CsNbSe3 in P63mc | r2SCAN+rVV10 | density 5.07 g/cm3 | decomposition energy (negative if stable) 17 meV atom⁻¹ | crystal binding energy relative to isolated atoms 4.29 eV/atom
NH4PCl4 in C2/m | r2SCAN | net magnetic moment μ 0.00 μ_B/atom
CaHfN2 in P4/nmm | r2SCAN | net magnetic moment μ 0.00 μ_B/atom
BaMn2Sn2 in I4/mmm | r2SCAN+rVV10 | maximum on-site magnetic moment 4.12 μ_B | spontaneous magnetization 0.00 T | magnitude of the spin polarisation P at the Fermi energy 0.0 % | energetic preference for ferromagnetism over the lowest-lying alternative ordering -100 meV per magnetic atom
cobalt sulfarsenide (CoAsS) in P213 | PBE | formation energy -0.45 eV/atom
KPbCl5 in R32 | r2SCAN+rVV10 | density 3.54 g/cm3 | decomposition energy (negative if stable) 69 meV atom⁻¹ | crystal binding energy relative to isolated atoms 2.81 eV/atom
Rb2CdO2 in Pbcn | r2SCAN+rVV10 | bulk modulus B0 46 GPa
phosphoryl fluoride (POF3) in P-3m1 | PBE | net magnetic moment μ 0.00 μ_B/atom
LiLuSe2 in P4/mmm | HSE06 | net magnetic moment μ 0.00 μ_B/atom
Ti4MnSi3 in I4/mcm | r2SCAN | formation energy -0.74 eV/atom
MnFeGaSe4 in I-4 | r2SCAN+rVV10 | maximum on-site magnetic moment 4.08 μ_B | spontaneous magnetization 0.00 T | energetic preference for ferromagnetism over the lowest-lying alternative ordering -249 meV per magnetic atom
TiSbI3Cl4 in P63mc | r2SCAN+D4 | net magnetic moment μ 0.00 μ_B/atom
Ba3PdBr4 in I4/mcm | r2SCAN+rVV10 | cell volume per atom 32.1 Å³/atom
CsRbAu2 in I-42d | PBE | net magnetic moment μ 0.00 μ_B/atom
Mn4Fe2Si2B in Amm2 | r2SCAN | maximum on-site magnetic moment 3.11 μ_B | spontaneous magnetization 1.84 T | magnitude of the spin polarisation P at the Fermi energy 36 % | energetic preference for ferromagnetism over the lowest-lying alternative ordering 25 meV per magnetic atom
CaFe2O4-type LiFeTiO4 | r2SCAN+U | formation energy -2.48 eV/atom
Ba2BiH in R-3m | r2SCAN | formation energy -0.81 eV/atom
V2TeI2 in P-3m1 | r2SCAN+rVV10 | maximum on-site magnetic moment 2.65 μ_B | spontaneous magnetization 0.00 T | energetic preference for ferromagnetism over the lowest-lying alternative ordering -43 meV per magnetic atom
HoWB4 in Cmmm | PBE | cell volume per atom 10.6 Å³/atom
Ru3SnGeS2 in R-3m | r2SCAN | cell volume per atom 16.8 Å³/atom
AgHgCl3 in R3c | r2SCAN+rVV10 | cell volume per atom 24.0 Å³/atom
iridium disulfide (IrS2) in Pa-3 | r2SCAN | formation energy -0.40 eV/atom; vs experiment: IrS2 (Pnma): formation enthalpy = -144.8 kJ/mol, or -0.5003 eV/atom (298 K)
CsAuBiAs in C2221 | r2SCAN+rVV10 | cell volume per atom 33.5 Å³/atom
Cs2Zn3N2S in Pc | r2SCAN | formation energy -0.43 eV/atom